Simulation summary

| formula | space group | case | method | remark | result |
|---|---|---|---|---|---|
| pyrochlore Bi2Sn2O7 | Fd-3m | +2% uniaxial strain along [001] | DFT-PBE | - | hole eff. mass (directional harmonic avg.) 3.436 m0; strain energy 3.265 meV per atom; uniaxial stress σ (positive in tension) 3.865 GPa |
| CuZnH3 | Pm-3m | at 6 GPa | PET-OMat-S (machine-learned potential) | - | volume 8 Å^3/atom |
| BiGaInF | #186 | - | PBE+D3(BJ) | - | heat of formation -0.5 eV/atom |
| chromium trichloride | - | isolated sheet, constrained to the CrBr₃ lattice | DFT-r2SCAN | - | CBM depth below vacuum 5.5 eV |
| SnLi₃C₂ | #44 | - | DFT-PBE | doubtful: the gap is so narrow that the bands may be inverted | hole eff. mass (directional harmonic avg.) 0.935 m0 |
| Zn₂MnBa | #123 | ferromagnetic configuration | DFT-PBE | - | heat of formation 0.1 eV/atom |
| orthorhombic strontium fluoride | - | +2.4% shear, axes [001] and [010] | PBE0@PBE | - | calculated minimum direct band gap 9.888 eV |
| Zn₃SSe₂ | #156 | - | GW (G0W0@LDA) | - | calculated minimum direct band gap 1.815 eV |